{"compound": "amorphous Ga2O3", "system": "Ga atom (neighbours O at 1.87, 1.87, 1.89 and 1.92 Å; nearest metal Ga at 2.90 Å; 3.04 Å from the defect) at an O vacancy holding one H (charge 0; as H on metal; the missing O was bonded to 3 Ga; nearest metals Ga at 1.9 Å, Ga at 2.0 Å, Ga at 3.0 Å, Ga at 3.0 Å and Ga at 3.0 Å)", "method": "HSE06 on r2SCAN geometries", "remark": "not checked against measurements; a learned potential made the glass; this method's Ga and In couplings were 30 to 70% too small in two measured radicals; the isotropic part lacks core polarization; this form is never the stable one in HSE06", "isotropic ⁶⁹Ga hyperfine coupling [MHz]": 38.7, "principal ⁶⁹Ga hyperfine value (smallest in size) [MHz]": 36.3, "principal ⁶⁹Ga hyperfine value (middle in size) [MHz]": 37.1, "principal ⁶⁹Ga hyperfine value (largest in size) [MHz]": 42.5}